Simulation summary

layer of atomic O on the stepped Ir(211) surface, O areal density 9.6 atoms nm⁻² | BEEF-vdW on rescaled rev-vdW-DF2 geometries (remark: the same calculation in rev-vdW-DF2 missed its lab check on pure metals) | mean adsorption energy per O atom (O taken from gaseous H2O minus H2, negative if exothermic): 0.80 eV
layer of atomic O on the Ni-terminated δ-Ni2Si(100) surface, axes b < a < c, 9.6 O atoms/nm² | r2SCAN+rVV10 on rescaled rev-vdW-DF2 geometries (remark: the same calculation in rev-vdW-DF2 missed its lab check on pure metals; the clean slab may be magnetic; metastable, as a structure with another adatom moved lies lower) | mean adsorption energy per O atom (O taken from gaseous H2O minus H2, negative if exothermic): 0.07 eV
layer of atomic O on the Si-terminated tetragonal MoSi2(112) surface, O areal density 4.8 atoms nm⁻² | rev-vdW-DF2 (remark: this method missed its lab check on pure metals) | mean adsorption energy per O atom (O taken from gaseous H2O minus H2, negative if exothermic): -1.07 eV
layer of atomic O on the Al/Ni-terminated NiAl(110) surface, O areal density 5.7 atoms nm⁻² | r2SCAN+rVV10 on rescaled rev-vdW-DF2 geometries (remark: the same calculation in rev-vdW-DF2 missed its lab check on pure metals; metastable, as a structure with another adatom moved lies lower) | mean adsorption energy per O atom (O taken from gaseous H2O minus H2, negative if exothermic): -1.13 eV
layer of atomic O on the Si-terminated IrSi(011) surface, axes b < a < c, 5.1 O atoms/nm² | r2SCAN+rVV10 on rescaled rev-vdW-DF2 geometries (remark: the same calculation in rev-vdW-DF2 missed its lab check on pure metals; the layer reconstructs the surface, and other reconstructions may be lower; metastable, as a structure with a displaced host atom lies lower) | mean adsorption energy per O atom (O taken from gaseous H2O minus H2, negative if exothermic): -0.22 eV
layer of atomic O on the Al-terminated Al3Ta(110) surface, O areal density 4.3 atoms nm⁻² | BEEF-vdW on rescaled rev-vdW-DF2 geometries (remark: the same calculation in rev-vdW-DF2 missed its lab check on pure metals) | mean adsorption energy per O atom (O taken from gaseous H2O minus H2, negative if exothermic): -1.65 eV
layer of atomic O on the Si-terminated PtSi(011) surface, axes b < a < c, 10.1 O atoms/nm² | BEEF-vdW on rescaled rev-vdW-DF2 geometries (remark: the same calculation in rev-vdW-DF2 missed its lab check on pure metals; metastable, as a structure with a displaced host atom lies over 1 eV lower) | mean adsorption energy per O atom (O taken from gaseous H2O minus H2, negative if exothermic): 0.26 eV
a layer of atomic O on the Si-terminated Mo3Si(110) surface, 4.4 O atoms/nm² | rev-vdW-DF2 (remark: this method missed its lab check on pure metals) | mean adsorption energy per O atom (O taken from gaseous H2O minus H2, negative if exothermic): -0.83 eV
layer of atomic O on the Al-terminated γ-TiAl(110) surface, indices of the four-atom cell, 4.4 O atoms/nm² | BEEF-vdW on rescaled rev-vdW-DF2 geometries (remark: the same calculation in rev-vdW-DF2 missed its lab check on pure metals) | mean adsorption energy per O atom (O taken from gaseous H2O minus H2, negative if exothermic): -1.82 eV
a layer of atomic O on the Si-terminated C54-TiSi2(111) surface, axes a < b < c, 10.3 O atoms/nm² | RPBE on rescaled rev-vdW-DF2 geometries (remark: the same calculation in rev-vdW-DF2 missed its lab check on pure metals; the clean surface is partly reconstructed; metastable, as a structure with one of the layer's atoms under the surface lies lower) | mean adsorption energy per O atom (O taken from gaseous H2O minus H2, negative if exothermic): -0.88 eV
layer of atomic O on the Al-terminated Al3Ti(110) surface, O areal density 10.0 atoms nm⁻² | rev-vdW-DF2 (remark: this method missed its lab check on pure metals; the layer reconstructs the surface, and other reconstructions may be lower; metastable, as a structure with one of the layer's atoms under the surface lies lower) | mean adsorption energy per O atom (O taken from gaseous H2O minus H2, negative if exothermic): -1.87 eV
a layer of atomic O on the Si-terminated CoSi2(111) surface, 4.0 O atoms/nm² | RPBE on rescaled rev-vdW-DF2 geometries (remark: the same calculation in rev-vdW-DF2 missed its lab check on pure metals; the thin clean slab is slightly more stable with its upper planes slid) | mean adsorption energy per O atom (O taken from gaseous H2O minus H2, negative if exothermic): 0.05 eV
layer of atomic O on the Al/Sc-terminated Al3Sc(111) surface, O areal density 10.3 atoms nm⁻² | RPBE on rescaled rev-vdW-DF2 geometries (remark: the same calculation in rev-vdW-DF2 missed its lab check on pure metals; the layer reconstructs the surface, and other reconstructions may be lower) | mean adsorption energy per O atom (O taken from gaseous H2O minus H2, negative if exothermic): -1.86 eV
a layer of atomic O on the Si-terminated tetragonal WSi2(112) surface, 9.7 O atoms/nm² | rev-vdW-DF2 (remark: this method missed its lab check on pure metals; the layer reconstructs the surface, and other reconstructions may be lower) | mean adsorption energy per O atom (O taken from gaseous H2O minus H2, negative if exothermic): -1.33 eV